Compound  Symmetry  Theory  Result
RhZn3Ga  P213, no. 198  r²SCAN  interband ε2 (0.5 eV) 35; interband ε2 (0.75 eV) 34; interband ε2 (1 eV) 33; interband ε2 (1.25 eV) 30; interband ε2 (1.5 eV) 32; interband ε2 (2 eV) 24
Pd5ZnP  P4/mmm, no. 123  r²SCAN  interband ε2 (3 eV) 12; interband ε2 (5 eV) 4.2
Mg5Pd6Pt  Immm, no. 71  r²SCAN  interband ε2 (3 eV) 8.7; interband ε2 (5 eV) 4.9
Mg2WB6  P6/mmm  r²SCAN  interband ε2 (3 eV) 11; interband ε2 (5 eV) 9.0
Ba2Mg6In  C2/m, no. 12  r²SCAN  interband ε2 (3 eV) 7.8; interband ε2 (5 eV) 1.8
Pd2Cu2Ag3  Cmmm, no. 65  r²SCAN  interband ε2 (3 eV) 8.6; interband ε2 (5 eV) 4.2
Sc2Al  P63/mmc, no. 194  r²SCAN  interband ε2 (3 eV) 14; interband ε2 (5 eV) 5.3
La6YS8  Fm-3m, no. 225  r²SCAN+rVV10  interband ε2 (0.5 eV) 8.6; interband ε2 (0.75 eV) 5.7; interband ε2 (1 eV) 6.9; interband ε2 (1.25 eV) 2.7; interband ε2 (1.5 eV) 1.4; interband ε2 (2 eV) 1.5